rev-vdW-DF2 gives adsorbed CH3CH(C)NCHCNCCH2 on Ni(111) a nearest surface Ni distance from adsorbate C of 1.83 Å, a nearest surface Ni distance from adsorbate N of 1.92 Å, a max. C-C bond length (adsorbate) of 1.53 Å and a longest carbon-nitrogen bond length in the adsorbate of 1.49 Å.